DFT results

Mg3HgZn4Se8 (P3m1) / r²SCAN / hole conductivity effective mass (directional harmonic mean): 0.411 mₑ
V10CuAu (C2/m), under +3% shear between [010] and [100] / WC / DOS near E_F (about ±0.4 eV): 1.095 states/eV per atom